Mn2Co3Ni3 (space group P4mm, no. 99), neutral Ni_Co (next to 4 Co, 4 Mn and 4 Ni), 32-atom cell by HSE06 => total magnetization of the cell 61.88 Bohr magnetons, largest atomic spin magnetic moment 3.875 Bohr magnetons
CaMgIn (100) surface (space group P4/nmm, no. 129), 13.3 Å film by LDA => E_vac − EF 3.43 eV
MgHg3STe3 (space group Amm2, no. 38) by PBEsol => shear modulus (VRH average) 12.84 GPa, E_VRH 35.03 GPa, max. Γ phonon freq. (computed cell) 269.8 cm^-1, Hill-averaged Poisson ratio 0.364, aggregate compressional wave velocity VP 2.978 km s⁻¹, aggregate shear-wave velocity VS 1.376 km s⁻¹
LaIrAl2 (space group R3m), (11-20) surface, 10.9 Å film by HSE06 => computed band gap Eg 0.00 eV
Mn2FeCo, (11-20) film, about 7 Å thick, with Cr for the outermost Mn by r2SCAN (remark: doubtful) => density of states within about 0.2 eV of the Fermi energy 0.898 states/eV per atom, degree of spin polarisation around EF -14.55 %, largest atomic spin magnetic moment 3.678 Bohr magnetons
Mg2ZnGa9 (space group P4/mmm, no. 123), Cd_Ga (site 3 of 4), 1 in 18 by HISS => density of states within about 0.4 eV of the Fermi energy 0.290 states/eV per atom
Li3TaO4 (space group C2/m) by HSE06 => a-axis lattice constant 9.875 Å, unit-cell edge length b 3.044 Å, unit-cell parameter c 5.117 Å, mass per unit volume 5.891 g/cm³, mean nearest-neighbour distance 1.979 Å, lattice angle β of the conventional cell 103.1 degrees
PdCo2Ge2 (space group P4/mbm), (100) surface, 6.8 Å film by HSE06 => computed band gap Eg 0.00 eV
Nb5Ag (space group P2/m, no. 10) by vdW-DF2 => density of states within about 0.4 eV of the Fermi energy 0.990 states/eV per atom
Sr2CoTaO6 (space group Fm-3m), Ir substituting for Co, 1 in 4 by HISS (remark: doubtful) => computed max. energy gap near EF 0.881 eV
Ta2WN3 (space group P-6m2, no. 187) by PBEsol => K0 376 GPa
SbSeCl (space group P3m1) by r2SCAN+D3(BJ) => a-axis lattice constant 3.979 Å, unit-cell parameter c 6.142 Å, mass per unit volume 4.656 g/cm³, mean nearest-neighbour distance 2.805 Å, mean spacing of neighbouring layers 6.142 Å
Ba4SrAu (space group P21/m, no. 11), Pd_Au, 1 in 4 by r2SCAN => substitution energy 0.40 eV
BaPd2SnSb (100) surface (space group P4/nmm, no. 129), 4.7 Å film by PET-MAD-S 1.6 (machine-learned potential) => specific surface energy 0.70 J/m^2
Zr3RuZn2 (space group P-3m1, no. 164), Au_Zn, 1 in 12 by SOGGA11 => computed electronic gap between occupied and empty levels 0.000 eV
Nb3O2N (space group P4/mmm, no. 123) by MACE-MPA-0 (machine-learned potential) => volume per atom 12.9 Å³ per atom